Q: What does PET-MAD-S 1.6 (machine-learned potential) give for ZrNbMo₂ (P2/m)?
A: The arithmetic mean of the Voigt and Reuss shear moduli is 52.35 GPa, the isotropic Young's modulus in the Voigt–Reuss–Hill (VRH) scheme is 140.3 GPa, the ν_VRH is 0.340, the polycrystalline longitudinal elastic wave velocity vl is 4.948 km s⁻¹, the vt (polycrystal) is 2.437 km s⁻¹ and the θD from elastic constants is 312.5 K.

Q: What does SevenNet-l3i5 (machine-learned potential) give for HfMoC (P3m1)?
A: The min. optical phonon freq. at Γ (imag. as negative) is 140.9 1/cm.